baddeleyite-type hafnium oxide, W dopant on a Hf site adjacent to a Sn dopant on a Hf site, charge +1, spin 1/2, about C1 symmetry, nucleus: Hf with 7 O at 2.04 to 2.29 Å, 3.42 Å from the atom with the most spin | DD-PBE0 on HSE06 geometries (remark: hardly checked against measurements for such a metal; the isotropic part lacks core polarization) | isotropic ¹⁷⁷Hf hyperfine coupling a 5.98 MHz | axial ¹⁷⁷Hf hyperfine coupling b (A∥ = a + 2b) 0.59 MHz